Computed values

Formula, Symmetry, Functional, Result
monoclinic K₂LiPuCl₆, "P2₁/c, no. 14", r2SCAN+U, "band centre from the valence band top (filled shells, Cl 3p) -2.69 eV"
CsIn4I5, C2/m, r2SCAN+rVV10, "band centre from the valence band top (filled shells, I 5p) -2.37 eV"
orthorhombic BaCeCuS₃, "Cmcm, no. 63", r2SCAN+rVV10, "band centre from the valence band top (filled shells, Cu 3d) -2.91 eV; electrons per atom (filled shells, S 3p) 4.9; band centre from the valence band top (filled shells, S 3p) -3.79 eV"
rhombohedral Rb₂HgNpBr₆, "R3, no. 146", r2SCAN+U, "band centre from the valence band top (filled shells, Np 5f) -1.61 eV; electrons per atom (filled shells, Br 4p) 5.4; band centre from the valence band top (filled shells, Br 4p) -1.88 eV"
monoclinic MnSn₃Br₆Cl₂, "C2/m, no. 12", r2SCAN+U+rVV10, "band centre from the valence band top (filled shells, Br 4p) -2.66 eV; electrons per atom (filled shells, Cl 3p) 5.4; band centre from the valence band top (filled shells, Cl 3p) -3.11 eV"
monoclinic Cs₂Li₂CeSe₄, "C2/m, no. 12", r2SCAN+rVV10, "band centre from the valence band top (filled shells, Se 4p) -1.25 eV"
hexagonal CsCeTeS, "P6̄m2, no. 187", r2SCAN+rVV10, "band centre from the valence band top (filled shells, Te 5s) -10.55 eV; electrons per atom (filled shells, Te 5p) 4.7; band centre from the valence band top (filled shells, Te 5p) -1.97 eV; electrons per atom (filled shells, S 3p) 4.9; band centre from the valence band top (filled shells, S 3p) -3.01 eV"
monoclinic RbCdScS₃, "P2₁/m, no. 11", r2SCAN+rVV10, "band centre from the valence band top (filled shells, S 3p) -1.75 eV"